HSE06 run on Na2Li2Ca4SbAsP2 (space group Pm) finished: mean distance from As to its 8 nearest neighbours = 2.944 Å, mean distance from Sb to its 8 nearest neighbours = 3.017 Å
HSE06 run on GeSi5N8 (space group F-43m), at 4 GPa finished: theoretical smallest direct gap = 4.970 eV
optPBE-vdW run on Ta2VMnCo2 (space group C2/m) finished: volume = 13 Å³ per atom
AM05 run on CsRbLi2Hg2S4 (space group Cmm2) finished: formation energy = -1.1 eV per atom
r²SCAN+D3(BJ) run on TiMo3S5Te3 (space group P3m1) finished: lowest optical phonon at the zone centre (negative if imaginary) = 18.17 cm⁻¹
PET-OMat-S (machine-learned potential) run on InAl2NAs2 (space group P3m1) finished: bulk modulus = 75 GPa
TPSS run on WPt5 (space group P2/m) finished: density of states within about 0.4 eV of the Fermi level = 0.886 states/eV per atom
PBEsol run on ScCu3Ga2O6 (space group P-3m1) finished: lowest optical phonon at the zone centre (negative if imaginary) = 39.89 cm⁻¹, mean electronic relative permittivity = 6.117, long-wavelength refractive index (mean over directions) = 2.473
PBEsol run on LaMn2Si2 (space group I4/mmm) finished: formation energy = -0.6 eV per atom
r²SCAN+rVV10 run on ZnSnO3 (space group R32) finished: formation energy = -1.8 eV per atom
PBEsol run on CdZr2N (space group R-3m) finished: volume = 17 Å³ per atom
r²SCAN run on Mg2Zn2Se3Te (space group Cm) finished: hole mass (harmonic mean over directions) = 0.423 m_e